AM05 predicts that a (101̄0)-oriented surface of Ti₆Bi₂P [No. 189] (t_film = 6.3 Å) (remark: doubtful: it includes the strain energy of another functional's geometry) has a surface energy σ of 1.3 J/m^2.
r2SCAN+rVV10 predicts that a (010)-oriented surface of Sr₂ScSbO₆ [No. 14] (t_film = 8.5 Å) has a surface energy σ of 1.7 J/m^2.
MACE-MPA-0 (machine-learned potential) gives the (11-20) surface of CuInO3 [R3m] (10.2 Å film) (remark: doubtful: the cells may differ in a second way, such as a distortion that only some of them made, so their differences needn't come from the stated change) a surface energy σ of 0.5 J/m^2.
PBEsol gives a (112̄0)-oriented surface of Ga₃Al₂P₄Sb [No. 160] (t_film = 5.9 Å) a surface energy σ of 0.8 J/m^2.
HISS gives the (100) surface of LaCu2GaSn [P4/nmm] (8.7 Å film) (remark: doubtful: it includes the strain energy of another functional's geometry) a surface energy σ of 1.3 J/m^2.
HSE06 gives the (10-10) surface of RhCu5 [R32] (3.8 Å film) (remark: doubtful: it includes the strain energy of another functional's geometry) a surface energy σ of 1.7 J/m^2.
r2SCAN+SOC predicts that a (110)-oriented surface of RuPtP [No. 216] (t_film = 11.8 Å) has a surface energy σ of 1.8 J/m^2.
PET-MAD-S 1.6 (machine-learned potential) gives the (10-10) surface of ScAl2 [P63/mmc] (4.6 Å film) a surface energy σ of 1.4 J/m^2.
r²SCAN gives the (100) surface of Ni7Ge2Si [I4/mmm] (7.2 Å film) a surface energy σ of 1.6 J/m^2.
r²SCAN gives a (101)-oriented surface of Nb₂Co [No. 140] (t_film = 5.7 Å) a surface energy σ of 2.7 J/m^2.
LDA gives a (100)-oriented surface of MgZrRh [No. 129] (t_film = 16.2 Å) (remark: doubtful: it includes the strain energy of another functional's geometry) a surface energy σ of 2.1 J/m^2.
MACE-MPA-0 (machine-learned potential) predicts that a (112̄0)-oriented surface of NbPtCu [No. 187] (t_film = 8.6 Å) has a surface energy σ of 1.9 J/m^2.
r²SCAN predicts that a (110)-oriented surface of Hf₂ZrN [No. 52] (t_film = 9.4 Å) has a surface energy σ of 2.2 J/m^2.
r²SCAN gives a (100)-oriented surface of Y₂Pd₂In [No. 127] (t_film = 15.3 Å) a surface energy σ of 1.4 J/m^2.
PBEsol+U gives a (001)-oriented surface of Na₂TiO₃ [No. 15] (t_film = 7.5 Å) (remark: doubtful: it includes the strain energy of another functional's geometry) a surface energy σ of 1.1 J/m^2.
HSE06 gives the (001) surface of SrIrSi [P213] (12.9 Å film) (remark: doubtful: it includes the strain energy of another functional's geometry) a surface energy σ of 0.9 J/m^2.